First-principles data

DFT-r2SCAN gives CoGa3 [P42/mnm, no. 136] an energy released in the reaction with solid sulfur of 1.42 eV per S atom and a first-step mass gain due to S uptake of 12.0 %. DFT-r2SCAN gives Nb2RuRh4Pt [I4/mmm, no. 139] (remark: the crystal is unstable) an energy released in the reaction with solid sulfur of 1.81 eV per S atom. DFT-r2SCAN gives RhTe3 [Pnnm, no. 58] an energy released in the reaction with solid sulfur of 0.14 eV per S atom and a first-step mass gain due to S uptake of 17.6 %. DFT-r2SCAN gives skutterudite RhAs3 an energy released in the reaction with solid sulfur of 0.31 eV per S atom and a first-step mass gain due to S uptake of 29.4 %.